First-principles data

Compound; Space group; Case; Functional; Remark; E_surf [J m⁻²]
monoclinic CoSbSc₄; C2/c; (1 1 0) slab, film 12.8 angstroms in thickness; DFT-HSE06; doubtful: it includes the strain energy of another functional's geometry; 0.90